Calculations on HfNbSi2 [Pmmm] with DFT (PBE) yield a ΔEf of -0.40 eV per atom.
With SCAN, we obtain for AgTa [Cmmm] a ΔEf of 0.35 eV per atom.
Calculations on SnWS4 [P-6m2] with PET-OMat-S (machine-learned potential) (remark: doubtful: it includes the strain energy of another functional's geometry) yield a ΔEf of -0.33 eV per atom.
Calculations on Hf2O8SiZr [P-4m2] with MACE-MPA-0 (machine-learned potential) yield a ΔEf of -3.13 eV per atom.
Calculations on LaHgAl3 [I4mm] with DFT (PBE) yield a ΔEf of -0.40 eV per atom.
With DFT (PBEsol), we obtain for TaMoN2 [C2/m] (remark: doubtful: it includes the strain energy of another functional's geometry) a ΔEf of -0.93 eV per atom.
With TPSS, we obtain for CGe3 [P3m1] (remark: doubtful: it includes the strain energy of another functional's geometry) a ΔEf of 0.96 eV per atom.
With SCAN, we obtain for HgPb2Sn2Te5 [P4mm] (remark: doubtful: it includes the strain energy of another functional's geometry) a ΔEf of -0.11 eV per atom.
Calculations on BBe2F2O3Rb [R32] with revPBE+D3(BJ) (remark: doubtful: it includes the strain energy of another functional's geometry) yield a ΔEf of -2.77 eV per atom.
Calculations on AuNi2 [I4/mmm] with DFT (PBEsol) yield a ΔEf of 0.10 eV per atom.
Calculations on InTeI [P21/c] with rev-vdW-DF2 yield a ΔEf of -0.63 eV per atom.
With WC, we obtain for GaO6Sc3 [R3] (remark: doubtful: it includes the strain energy of another functional's geometry) a ΔEf of -3.17 eV per atom.
With DFT (PBE), we obtain for LiCo3C [Pm-3m] a ΔEf of 0.06 eV per atom.
With DFT (PBEsol), we obtain for Al2B4N3P3 [Cm] a ΔEf of -0.52 eV per atom.
Calculations on Mo2NbReS8 [P3m1] with PBE+D3(BJ) yield a ΔEf of -0.89 eV per atom.
Calculations on SSe3Sn2 [P3m1] with PBE+D3(BJ) yield a ΔEf of -0.41 eV per atom.